r²SCAN predicts that tetragonal Al6NbHf in P4/mmm has a reflectance (λ = 450 nm) of 54 %, a reflectance (λ = 550 nm) of 51 %, a reflectance (λ = 633 nm) of 50 % and a reflectance (λ = 650 nm) of 51 %.
r²SCAN predicts that cubic GaPdNiZr in F-43m has a reflectance (λ = 450 nm) of 43 %, a reflectance (λ = 550 nm) of 44 %, a reflectance (λ = 633 nm) of 44 % and a reflectance (λ = 650 nm) of 42 %.
r²SCAN gives rhombohedral Zn2Cu15Ca2 in R-3m a reflectance (λ = 450 nm) of 61 %, a reflectance (λ = 550 nm) of 63 %, a reflectance (λ = 633 nm) of 73 % and a reflectance (λ = 650 nm) of 76 %.
r²SCAN predicts that rhombohedral In2Hf5C3 in R-3m has a reflectance (λ = 450 nm) of 46 %, a reflectance (λ = 550 nm) of 48 %, a reflectance (λ = 633 nm) of 49 % and a reflectance (λ = 650 nm) of 49 %.
r²SCAN predicts that tetragonal Zn3TiHf2 in P4/mmm has a reflectance (λ = 450 nm) of 53 %, a reflectance (λ = 550 nm) of 54 %, a reflectance (λ = 633 nm) of 57 % and a reflectance (λ = 650 nm) of 58 %.
r²SCAN gives La2Ag2Au3 in Cmcm a reflectance (λ = 450 nm) of 44 %, a reflectance (λ = 550 nm) of 55 %, a reflectance (λ = 633 nm) of 62 % and a reflectance (λ = 650 nm) of 62 %.
r²SCAN predicts that cubic MoVNbTi in F-43m has a reflectance (λ = 450 nm) of 54 %, a reflectance (λ = 550 nm) of 54 %, a reflectance (λ = 633 nm) of 52 % and a reflectance (λ = 650 nm) of 53 %.
r²SCAN predicts that orthorhombic Al2Cu3Lu in Cmmm has a reflectance (λ = 450 nm) of 46 %, a reflectance (λ = 550 nm) of 48 %, a reflectance (λ = 633 nm) of 52 % and a reflectance (λ = 650 nm) of 53 %.